Relaxed structures from a DFT study of interstitial H in amorphous In-W oxide (In:W = 5:1)

They can include metastable forms and reference structures, such as a clean host or a free molecule. Learned potentials proposed many of the starting structures, and made any amorphous part.

A periodic cell (HIn50O105W10, charge -1), relaxed in r2SCAN:
166
Lattice="13.1703 0 0 0 13.1703 0 0 0 13.1703" pbc="T T T"
In 9.093 10.593 0.12
O 7.64 0.543 0.267
In 0.988 3.835 0.297
In 2.55 6.752 0.333
In 7.329 4.871 0.39
O 2.662 13.035 0.409
In 6.003 8.365 0.526
In 3.373 10.954 0.705
O 4.475 7.057 0.811
O 0.715 5.903 0.865
O 11.152 5.987 0.894
In 9.295 7.153 0.941
O 10.37 9.092 0.949
O 5.417 4.325 1.001
In 10.562 3.782 1.144
In 6.672 11.753 1.065
O 7.067 6.8 1.548
O 2.352 2.989 1.683
O 5.239 10.031 1.716
O 0.429 0.602 1.772
O 12.546 3.642 1.775
O 2.193 8.206 1.779
In 5.396 2.295 1.912
O 8.85 4.713 1.864
O 1.653 10.685 1.884
O 10.422 1.868 2.099
O 4.723 0.223 2.409
O 7.358 2.373 2.351
O 12.752 8.391 2.409
O 11.74 10.946 2.362
In 2.607 0.913 2.466
O 3.169 5.308 2.536
In 5.248 5.966 2.488
In 12.585 6.001 2.528
W 11.118 9.308 2.73
O 9.942 7.624 2.899
In 8.793 0.979 2.965
In 0.303 11.989 2.955
In 12.339 1.925 3.052
O 9.307 10.298 3.115
O 7.342 12.457 3.072
W 1.457 8.976 3.195
W 2.402 3.929 3.394
O 4 2.605 3.46
In 8 3.916 3.656
O 0.857 4.796 3.753
O 1.331 2.241 3.888
O 3.087 9.543 3.926
O 6.07 4.608 3.951
In 5.114 9.332 4.046
O 5.148 7.28 4.078
O 2.149 12.834 4.11
O 12.528 0.151 4.291
O 0.683 10.371 4.276
O 9.598 12.732 4.332
In 5.571 12.959 4.302
O 1.199 7.659 4.407
O 6.994 10.029 4.412
W 8.434 11.169 4.422
O 11.866 5.947 4.458
O 11.295 9.164 4.516
In 9.952 6.652 4.706
O 8.551 2.11 4.776
O 11.59 2.844 4.794
O 3.054 4.205 5.123
O 9.113 4.846 5.108
In 5.018 3.326 5.22
In 2.578 11.13 5.314
O 4.667 11.333 5.257
O 5.755 1.464 5.517
In 1.034 0.971 5.591
In 12.823 4.34 5.564
O 7.141 12.263 5.809
In 11.112 12.964 5.832
O 9.252 10.691 5.899
In 9.899 3.12 6.123
In 5.203 6.693 6.072
O 9.547 7.892 6.227
O 5.122 8.853 6.363
In 7.601 1.095 6.526
In 1.077 7.654 6.519
In 10.837 9.437 6.612
O 1.149 3.014 6.714
O 2.048 9.563 6.76
O 11.809 11.244 6.781
O 1.787 12.391 6.842
O 12.613 0.724 6.938
O 4.965 4.641 6.858
O 3.111 6.83 6.871
In 6.041 10.718 6.938
O 0.481 5.72 7.038
O 7.08 6.41 6.957
O 9.704 0.839 7.095
In 2.54 4.735 7.166
O 8.123 3.028 7.342
O 11.522 3.839 7.284
In 0.427 10.724 7.596
O 12.645 8.7 7.655
In 6.88 4.546 7.901
In 8.449 7.627 7.931
In 3.706 8.729 7.967
O 3.763 1.297 8.084
O 7.523 9.674 8.077
In 12.889 2.233 8.222
O 6.377 0.441 8.277
O 4.647 10.522 8.636
In 12.009 5.272 8.686
O 10.283 6.655 8.711
O 9.967 9.368 8.704
In 2.386 12.828 8.831
O 5.831 3.002 8.992
O 8.729 11.954 8.968
In 9.879 0.521 9.144
O 5.193 7.211 9.068
W 5.157 1.393 9.19
O 2.615 4.659 9.248
O 1.201 1.203 9.425
O 1.385 11.047 9.394
O 2.417 8.146 9.481
O 11.193 2 9.648
O 7.494 5.62 9.629
In 11.533 8.212 9.601
W 8.452 10.345 9.629
O 13.142 3.641 9.776
O 13.001 6.603 9.95
O 11.35 12.343 9.959
O 7.905 8 10.129
O 10.678 4.505 10.227
O 4.009 12.858 10.203
In 1.962 2.922 10.289
In 1.899 6.295 10.287
W 6.238 6.944 10.441
In 9.395 6.079 10.614
O 6.973 10.673 10.621
O 3.997 2.351 10.732
In 4.875 10.893 10.738
In 1.559 9.494 10.84
O 6.133 0.802 10.898
O 8.803 1.077 10.898
O 12.487 9.697 10.874
O 9.672 10.365 11.076
W 11.541 3.082 11.184
O 5.57 5.556 11.433
W 11.783 11.362 11.359
O 10.841 7.419 11.47
O 5.67 8.282 11.557
O 3.199 10.191 11.889
O 0.21 11.992 11.887
W 7.435 1.488 11.952
O 12.363 1.694 12.034
O 1.29 7.606 11.969
H 8.009 8.49 12.025
O 7.408 3.259 12.129
O 12.624 4.382 12.107
O 2.645 4.999 12.148
In 4.03 0.58 12.16
In 4.486 3.895 12.22
O 1.822 2.269 12.297
O 10.172 3.161 12.363
O 8.467 6.109 12.434
In 12.47 6.527 12.362
O 10.872 11.763 12.824
O 5.09 11.892 12.768
In 0.728 0.575 12.888
O 5.229 1.987 13.047
O 7.983 8.742 12.968

A periodic cell (HIn50O105W10, charge -1), relaxed in HSE06:
166
Lattice="13.1703 0 0 0 13.1703 0 0 0 13.1703" pbc="T T T"
In 9.105 10.562 0.123
O 7.615 0.541 0.217
In 0.983 3.846 0.301
In 2.549 6.769 0.31
In 7.317 4.887 0.385
O 2.668 13.057 0.394
In 5.985 8.35 0.534
In 3.389 10.986 0.67
O 0.728 5.904 0.872
O 11.158 5.983 0.913
O 4.453 7.055 0.862
O 5.427 4.332 1.015
In 9.295 7.145 0.971
O 10.386 9.076 0.958
In 6.684 11.718 0.989
In 10.549 3.763 1.148
O 5.229 10.095 1.498
O 7.052 6.792 1.558
O 2.318 3.014 1.712
O 0.437 0.605 1.778
O 12.531 3.64 1.769
O 2.166 8.201 1.77
In 5.399 2.295 1.916
O 8.838 4.682 1.85
O 1.672 10.695 1.876
O 10.417 1.861 2.12
O 7.348 2.335 2.374
O 12.766 8.404 2.43
O 11.758 10.935 2.357
O 4.683 0.247 2.451
In 2.601 0.926 2.49
In 5.261 5.97 2.522
In 12.592 5.973 2.522
O 3.202 5.3 2.62
W 11.14 9.307 2.725
O 9.94 7.637 2.911
In 8.794 0.963 2.982
In 0.303 11.995 2.952
O 7.339 12.465 3.038
In 12.336 1.931 3.057
O 9.318 10.315 3.077
W 1.492 9.009 3.178
W 2.411 3.925 3.419
O 3.997 2.622 3.455
In 7.998 3.894 3.639
O 0.869 4.789 3.763
O 1.328 2.231 3.904
O 6.08 4.576 3.941
O 3.131 9.593 3.878
O 2.123 12.841 4.118
O 5.163 7.24 4.164
O 6.939 10.064 4.233
O 12.503 0.151 4.28
In 5.086 9.272 4.307
O 0.707 10.388 4.266
In 5.578 12.921 4.297
O 11.873 5.942 4.436
O 1.256 7.718 4.407
W 8.406 11.143 4.366
O 9.565 12.703 4.358
O 11.284 9.189 4.503
In 9.968 6.647 4.696
O 8.576 2.105 4.776
O 11.593 2.858 4.793
O 9.118 4.847 5.063
In 5.027 3.312 5.218
O 3.051 4.158 5.163
In 2.566 11.155 5.31
O 4.652 11.341 5.34
O 5.783 1.452 5.476
In 0.999 0.975 5.584
In 12.818 4.348 5.561
O 9.172 10.579 5.829
O 7.131 12.231 5.805
In 11.097 12.964 5.829
In 9.896 3.147 6.101
In 5.223 6.647 6.15
O 9.616 7.838 6.258
O 5.181 8.852 6.445
In 7.606 1.083 6.508
In 1.094 7.668 6.507
In 10.825 9.446 6.599
O 1.11 3.024 6.715
O 2.07 9.569 6.76
O 11.789 11.248 6.777
O 1.753 12.394 6.841
O 12.583 0.748 6.922
O 5.02 4.617 6.85
O 3.131 6.833 6.896
O 0.495 5.74 6.992
O 7.105 6.406 7.013
In 6.042 10.79 7.034
O 9.68 0.792 7.111
In 2.495 4.741 7.16
O 8.135 3.018 7.318
O 11.508 3.865 7.275
O 12.653 8.72 7.626
In 0.419 10.719 7.576
In 6.915 4.526 7.92
In 8.475 7.642 7.938
In 3.709 8.736 7.991
O 3.735 1.32 8.068
O 7.533 9.687 8.094
O 6.315 0.413 8.246
In 12.874 2.246 8.21
In 11.984 5.272 8.691
O 10.281 6.655 8.739
O 9.965 9.361 8.706
O 4.648 10.525 8.664
In 2.348 12.848 8.82
O 5.828 2.978 8.957
O 8.721 11.945 9.027
In 9.887 0.514 9.148
O 5.194 7.177 9.095
W 5.128 1.394 9.162
O 2.57 4.667 9.234
O 1.189 1.229 9.406
O 1.371 11.054 9.372
O 2.435 8.153 9.499
In 11.54 8.212 9.592
O 11.193 1.999 9.655
O 7.508 5.569 9.666
W 8.449 10.334 9.653
O 13.127 3.641 9.769
O 13.013 6.62 9.873
O 11.335 12.334 9.978
O 7.904 7.959 10.115
O 10.681 4.503 10.241
O 3.987 12.901 10.171
In 1.953 2.929 10.285
In 1.881 6.305 10.271
W 6.253 6.896 10.444
In 9.406 6.079 10.632
O 6.961 10.637 10.621
O 3.983 2.373 10.713
In 4.872 10.969 10.737
In 1.572 9.505 10.825
O 6.122 0.857 10.868
O 8.798 1.094 10.877
O 12.501 9.71 10.867
O 9.662 10.327 11.082
W 11.565 3.087 11.174
O 5.592 5.511 11.436
W 11.802 11.362 11.362
O 10.884 7.402 11.455
O 5.708 8.195 11.583
W 7.436 1.496 11.924
O 3.197 10.227 11.86
O 0.2 12.031 11.883
O 12.392 1.715 12.022
O 1.28 7.598 11.952
In 4.018 0.623 12.141
O 12.649 4.398 12.09
O 2.655 5.019 12.15
H 8.006 8.454 12.071
O 7.436 3.248 12.162
In 4.471 3.906 12.237
O 1.818 2.293 12.297
O 10.219 3.16 12.364
In 12.469 6.52 12.391
O 8.505 6.1 12.461
O 5.096 11.978 12.693
O 10.884 11.722 12.817
In 0.738 0.597 12.903
O 7.986 8.716 13.005
O 5.185 2.023 13.054
